Computed values

K2VO2(PO4) (space group Pc) was studied in r2SCAN, where its net moment equals 0.00 μB per atom. C49 HfGe2 was studied in r2SCAN, where its net moment equals 0.00 μB per atom. Within r2SCAN, LaPdBi2 (space group P4/nmm) is found to have a net moment of 0.00 μB per atom. Within vdW-DF-cx, Cu2WSe4 (space group I-42m) is found to have a net moment of 0.00 μB per atom.